The (Al(Hf)–Sc(Hf)) defect complex in ferroelectric orthorhombic HfO2 (charge -1, spin 1/2, about C1 symmetry, nucleus: Hf with 7 O at 2.05 to 2.25 Å, 3.61 Å from the atom with the most spin) was studied in r2SCAN on HSE06 geometries (remark: this charge is never the stable one; the electron may be partly the host's own), where its ∫(ρ↑ − ρ↓) dV over the atom's Voronoi cell equals -0.001 electrons.
Within RPBE//rev-vdW-DF2, Ir(CO)2 adsorbed on Si-terminated IrSi(011) (b < a < c) precovered with 15.3 Si nm⁻² (simulation cell of 1.57 nm² in the surface plane) (remark: the same calculation in rev-vdW-DF2 missed its lab check on clean surfaces; the surface itself rearranges; the layer rearranges into a lower form than its reference; an adsorbed state may be short-lived; the layer is metastable) is found to have an energy of formation from Ir(s), CH4(g), H2O(g) and H2(g) of 2.37 eV and a ΔΔE_ads vs. clean surface (positive = weaker binding) of -0.34 eV.
A Ga atom (neighbours O at 1.84, 1.86, 1.87 and 1.94 Å; H at 1.89 Å; nearest metal In at 3.02 Å; 1.89 Å from the defect) at interstitial H (charge -1; as H on metal; nearest metals Ga at 1.9 Å, Ga at 2.0 Å, In at 2.0 Å, Zn at 2.6 Å and In at 3.3 Å) in amorphous In-Ga-Zn oxide (In:Ga:Zn = 2:3:1) was studied in HSE06 on r2SCAN geometries (remark: such values missed their lab check; a learned potential made the glass; usually not the lowest form at this charge), where its ⁷¹Ga NMR quadrupolar coupling parameter C_Q equals 11.3 MHz and its η (EFG) equals 0.57.
Vanadium (V, which isn't a vacancy) on B's site in cubic BAs (F-43m) (net spin 2 μB at charge 0 and 3 μB at charge -1, in a metastable form at charge -1) was studied in DFT-r2SCAN (remark: one charge would lose its carrier to a band; such values missed their lab check), where its Franck–Condon relaxation energy in charge state 0 after a vertical transition from charge state -1 equals 0.22 eV, its HR factor, q = 0, starting at the q = -1 geometry equals 15, its effective phonon energy ħΩ in charge state 0, along the 0/-1 configuration coordinate equals 15 meV, its Franck–Condon relaxation energy in charge state -1 after a vertical transition from charge state 0 equals 0.16 eV, its HR factor, q = -1, starting at the q = 0 geometry equals 12 and its effective phonon energy ħΩ in charge state -1, along the 0/-1 configuration coordinate equals 14 meV.
The etch step (*N)2(*NH)SiF + HF(g) + NH3(g) → (*N)(*NH)SiF2 + *NH + NH3(g) (HF breaking the Si-N back bond (to *N), with NH3 as the proton's relay) on a-Si3N4 slab carrying 4.3 F and 4.3 NH per nm² of surface (Si site with initial bond lengths Si-F 1.59 Å and Si-N 1.69, 1.80, 1.84 Å, breaking the 1.84 Å bond, 1.16 nm² cell) was studied in rev-vdW-DF2//r2SCAN+rVV10 (remark: r2SCAN+rVV10 missed its lab check on barriers; its edge-sharing tetrahedra may be unusually reactive; one patch of a glass that a learned potential made; one site of one small amorphous model; the surface is metastable, as it has a lower form), where its kinetic barrier relative to an intermediate state equals 0.46 eV, its ETS (relative to separated reactants) equals -1.01 eV, its backward barrier from the surface-bound products equals 1.38 eV and its effective barrier (largest energy rise from an earlier to a later state along the pathway, including desorption) equals 0.47 eV.
The band of the umbrella of CH3 bonded to C (mixed with the bend of CH bonded to two C and Ru; C-C stretch of CH bonded to two C and Ru; 2 modes per cell) at the reacting site before the step O-Ru(EtCp)* + N2H4 → O-Ru(NHNH2)* + EtCpH (earlier: Ru(EtCp)(dmpd) binds at O-H and loses dmpd as Hdmpd; dmpd = 2,4-dimethylpentadienyl) on (101) surface of α-cristobalite SiO2 with 4.9 Q³ silanols/nm² (lateral cell size 1.6 nm²) was studied in rev-vdW-DF2 (remark: such values missed their lab check in r2SCAN+rVV10), where its mean harmonic wavenumber weighted by IR intensity equals 1361 cm⁻¹.
Within TASK on r2SCAN geometries, ZnO:V (P63mc, [V] = 2.6×10²¹ cm⁻³, 6.25% of Zn sites) (periodic dopants in the neutral charge state, lattice vectors of the r2SCAN-relaxed undoped host, spin-orbit effects omitted) (remark: the same calculation in HSE06 missed its lab check; dopant states pin the Fermi level, so the carrier count is an estimate) is found to have a calculated change in Eg with doping (host-like valence edge to host-like conduction edge) of 0.011 eV.
Within RPA@PBEsol//r2SCAN+rVV10, the reaction HBr(g) → HBr(surface, split or whole) on bare SrO-terminated tetragonal SrTiO3(001) after adsorption of 0.8 HBr per nm² (lateral cell area of 1.21 nm²) (remark: not checked against measurements) is found to have a mean differential reaction energy over the range from zero to this coverage of -2.72 eV.
the aqueous oxidation of the Si-P bond of Si(OH)3-PH2 (a cluster model of phosphorus-doped silicon) by H2O2 (3 further explicit waters, etchant at 1 mol/L, multistep oxidation) was studied in LC-ωPBE-D3(BJ)/SMD//B3LYP-D4 (remark: this method missed its lab check; the change with temperature is unreliable; a lower path may exist), where its base-10 logarithm of the per-bond Eyring rate in s⁻¹ at 80 °C and an etchant concentration of 1 mol L⁻¹ equals -8.3.
Within DFT-HSE06, the (F(O)–Hf(La)) defect complex in hexagonal La2O3 (P-3m1, trigonal) (most stable configuration of each charge state) (remark: the supercell may bias an open shell's anisotropy; unreliable, as a carrier is only weakly bound; not checked against measurements) is found to have a lowest principal elastic dipole moment at charge +1 and EF = Ev (positive sign: defect expands the lattice) of -4.9 eV, an intermediate principal double-force moment of the defect (elastic dipole, positive = expansive), charge +1, Fermi level at the top of the valence band of -0.3 eV and a P1 in the +1 charge state for EF = Ev (elastic dipole principal values ordered P1 ≥ P2 ≥ P3, positive for dilatation of the crystal) of 0.9 eV.
WOF4* → WF4* + O* over Si-terminated tetragonal WSi2(112) in the presence of 3.2 N(CH3)2 per nm² (simulation cell of 1.24 nm² in the surface plane) was studied in r2SCAN+rVV10//rev-vdW-DF2 (remark: the same calculation in rev-vdW-DF2 missed its lab check on clean surfaces' barriers; the barrier may be too high, as the path starts above the reactants' lowest state; the surface itself rearranges; a lower path, on which other bonds change too, may exist; any barrier to entering the layer is left out; only an estimate, as no saddle converged; further bonds break past the saddle), where its Ea,app (from the gas-phase reactant) equals -0.16 eV.
An ordered monolayer of the thiol C7H8S (R-SH → RS* + H*, R = benzyl, H* on a surface anion) on bare (101) surface of anatase TiO2 (areal density 5.17 nm⁻², 2-molecule supercell) was studied in rev-vdW-DF2 (remark: this kind of calculation missed its lab check; such tilts were far too large; protons moved, so the layer isn't quite the equation's product), where its mean polar angle of the tail axes w.r.t. the surface normal equals 13.5 °.